Computed values

Calculations on an M-phase (P21/c) Hf₀.₅Zr₀.₅O₂ (1̄11) film with 6 layers of metal ions and vacuum on both sides (Hf and Zr in alternate planes, bare, doped with 1 N for O and 1 F for O per 44 Å² cell, dopants in the middle layers) with one-shot HSE06 on r²SCAN+rVV10 orbitals and geometries (remark: not checked against measurements; the k-mesh can miss a band edge) yield an ionisation energy on the higher-vacuum-level side of 7.63 eV, an ionisation energy on the lower-vacuum-level side of 7.50 eV, an electron affinity referenced to the higher of the slab's two vacuum levels of 2.51 eV, an electron affinity of the surface with the lower vacuum level of 2.38 eV and a theoretical energy band gap (counting any surface states) of 5.12 eV.
With r²SCAN+rVV10, we obtain for an isolated slab with 6 metal-atom layers built from bulk ferroelectric Pca21 ZrO₂ in the (111) orientation (polar c axis, 1×2 cell, 2 OH⁻ on the P+ face, 2 H⁺ on the P− face and 1 Si_Zr per 92 Å², Si in the P+ surface cation layer) (remark: not checked against measurements; includes a lasting rearrangement of the host; sensitive to the arrangement of H; the k-mesh can miss a band edge) an IE (positive polar face) of 6.37 eV, an ionisation potential at the negatively polarised face of 6.31 eV, an E_ea (positively polarised face) of 2.60 eV, an electron affinity (EA) on the face with negative polarisation charge of 2.53 eV and a theoretical energy band gap (counting any surface states) of 3.78 eV.
With one-shot HSE06 on r²SCAN+rVV10 orbitals and geometries, we obtain for free-standing TiO₂ in the rutile structure (P42/mnm, (110) slab, thickness = 6 cation layers) (Ta,N co-doped 2×1 cell, 1 Ta on Ti and 1 N on O per 38 Å² cell, bare, dopants in the second cation layer) (remark: not checked against measurements; the k-mesh can miss a band edge) an ionization potential (IP) at the face nearest the dopants of 8.14 eV and an ionization potential on the side away from the dopants of 8.03 eV.
With one-shot HSE06 on r²SCAN+rVV10 orbitals and geometries, we obtain for an M-phase (P21/c) Hf₀.₅Zr₀.₅O₂ (1̄11) film with 6 layers of metal ions and vacuum on both sides (Hf and Zr in alternate planes, bare, doped with 1 La for Hf and 1 F for O per 44 Å² cell, dopants in the middle layers) (remark: not checked against measurements; the k-mesh can miss a band edge) an ionisation energy on the higher-vacuum-level side of 7.59 eV, an ionisation energy on the lower-vacuum-level side of 7.23 eV, an electron affinity referenced to the higher of the slab's two vacuum levels of 2.73 eV, an electron affinity of the surface with the lower vacuum level of 2.37 eV and a theoretical energy band gap (counting any surface states) of 4.85 eV.
Calculations on a free-standing (101) slab of tetragonal (P42/nmc) ZrO₂ with 6 cation layers (Miller indices referred to the 3.6 × 3.6 × 5.2 Å cell, unpassivated, 1 Sn_Zr per 45 Å² surface cell, dopants in the middle layers) with one-shot HSE06 on r²SCAN+rVV10 orbitals and geometries (remark: not checked against measurements; the k-mesh can miss a band edge) yield an energy from the valence band maximum to the vacuum level (average of both surfaces) of 7.88 eV, an EA (average of both surfaces) of 2.43 eV and a theoretical energy band gap (counting any surface states) of 5.45 eV.